DFT results

- alpha-Al2O3, defect pair of F incorporated on the O sublattice and F incorporated on the O sublattice, charge 0, atom: Al with 4 O at 1.86 to 2.06 Å and 1 F at 2.41 Å, 2.4 Å from the defect: HSE06 ΔSCF on r2SCAN geometries (remark: such values missed their lab check, which had only other elements) change in aluminum 2p binding energy from its perfect-crystal value -1.58 eV
- wurtzite AlN in P63mc, defect pair of B incorporated on the Al sublattice and a N self-interstitial, charge +3, atom: Al with 4 N at 1.83 to 2.31 Å, 3.1 Å from the defect: HSE06 ΔSCF on r2SCAN geometries (remark: such values missed their lab check, which had only other elements) change in aluminum 2p binding energy from its perfect-crystal value 2.14 eV